Calculated properties

Q: What does LDA give for tetragonal NbFeCo3Cu3 (space group P-4m2)?
A: The density of electronic states g(E) within roughly 0.2 eV on either side of the Fermi level is 0.588 states/eV per atom, the spin polarization near the Fermi level is -65.13 % and the largest single-site spin moment (m_max) is 2.759 Bohr magnetons.

Q: What does PBEsol give for MoNbN2 (space group I41/amd)?
A: The density of electronic states g(E) within roughly 0.2 eV on either side of the Fermi level is 0.593 states/eV per atom.

Q: What does RPBE give for tetragonal NbMoCr2N2 (space group P4mm) (remark: doubtful: the average over energy may be far from the value at the Fermi level itself, and can even change the other way)?
A: The density of electronic states g(E) within roughly 0.2 eV on either side of the Fermi level is 0.424 states/eV per atom.

When Mn2Sb (Cu2Sb type, P4/nmm) is measured, the ordered moment is 2.13 μB (for Mn, M(I) site).
Q: What does PBEsol give for tetragonal dimanganese antimonide (space group P4/nmm) (ferromagnetically ordered)?
A: The density of electronic states g(E) within roughly 0.2 eV on either side of the Fermi level is 0.869 states/eV per atom and the largest single-site spin moment (m_max) is 3.021 Bohr magnetons.

Q: What does PBEsol give for orthorhombic TaSiC2 (space group Pmm2)?
A: The density of electronic states g(E) within roughly 0.2 eV on either side of the Fermi level is 0.363 states/eV per atom.

Q: What does PBEsol give for TaMoW2 (space group Pmmm)?
A: The density of electronic states g(E) within roughly 0.2 eV on either side of the Fermi level is 0.405 states/eV per atom, the average electron speed at the Fermi level is 7.627 10⁵ m/s, the Hill shear modulus is 129.7 GPa, the Young's modulus E in the Hill approximation is 339.3 GPa, the νH is 0.308 and the isotropic aggregate VP is 5.291 km s⁻¹.

Q: What does r2SCAN give for tetragonal cupric sulfide (space group P4_2/mmc) (20 GPa) (remark: doubtful)?
A: The density of electronic states g(E) within roughly 0.2 eV on either side of the Fermi level is 0.344 states/eV per atom.

Task: estimate the LDA result for TaWN2 (space group Pmm2) (+3% biaxial strain in the (100) plane).
Answer: density of electronic states g(E) within roughly 0.2 eV on either side of the Fermi level 0.422 states/eV per atom and average electron speed at the Fermi level 4.667 10⁵ m/s

Task: estimate the TPSS result for tetragonal Sr2HfNbO6 (space group P4/mmm).
Answer: density of electronic states g(E) within roughly 0.2 eV on either side of the Fermi level 0.229 states/eV per atom

Task: estimate the WC result for tetragonal Ni3Cu2Al5 (space group P4/mmm) (under uniaxial strain of +3% in the [110] direction) (remark: doubtful: the k-mesh, or the interpolation on it, may be too coarse).
Answer: density of electronic states g(E) within roughly 0.2 eV on either side of the Fermi level 0.269 states/eV per atom

Task: estimate the PBE result for tetragonal MoNbRu2 (space group I4/mmm) ([001], [110] shear strain component = +3.6%).
Answer: density of electronic states g(E) within roughly 0.2 eV on either side of the Fermi level 1.227 states/eV per atom, average electron speed at the Fermi level 4.405 10⁵ m/s, total energy per atom referenced to zero strain 6.911 meV per atom and shear stress τ 3.779 GPa

Q: What does LDA give for NbSnS2Se2 (space group P2/m) (-2.4% biaxial strain in the (100) plane)?
A: The density of electronic states g(E) within roughly 0.2 eV on either side of the Fermi level is 0.465 states/eV per atom and the mean in-plane stress (negative in compression) is -3.073 GPa.

Q: What does LDA give for trigonal TaWS3Se (space group P3m1)?
A: The density of electronic states g(E) within roughly 0.2 eV on either side of the Fermi level is 0.431 states/eV per atom.

Task: estimate the optB88-vdW result for hexagonal SrSiN2 (space group P-6m2).
Answer: density of electronic states g(E) within roughly 0.2 eV on either side of the Fermi level 0.514 states/eV per atom and average electron speed at the Fermi level 4.753 10⁵ m/s

Task: estimate the PBE result for HfCr2N3 (space group I4/mmm).
Answer: density of electronic states g(E) within roughly 0.2 eV on either side of the Fermi level 0.364 states/eV per atom, spin polarization near the Fermi level 26.49 % and largest single-site spin moment (m_max) 2.397 Bohr magnetons

Task: estimate the rev-vdW-DF2 result for ZrTi2Si2Ge (space group Cmmm) (-0.75% uniaxial strain along [100]).
Answer: density of electronic states g(E) within roughly 0.2 eV on either side of the Fermi level 0.555 states/eV per atom, total energy per atom referenced to zero strain 0.418 meV per atom and applied uniaxial stress (σ > 0 for tension) -1.097 GPa